crystal  system  method  remark  binding energy relative to interstitial H 3.8 Å into amorphous HfO2, bound positive, Fermi level at the amorphous InGa3Zn2O8 valence band edge [eV]  energy to release H to an interstitial site 3.8 Å into amorphous HfO2, Fermi level at the CBM of amorphous InGa3Zn2O8 [eV]
O vacancy with added H near the amorphous HfO2/amorphous InGa3Zn2O8 interface  a-HfO2 side of interface 1, d = 2.0 Å  r2SCAN  one site in one model; includes a wider rearrangement of the stack; a lower structure may be missing; the passivant doesn't stay bonded at the defect; not checked against measurements  0.54  0.54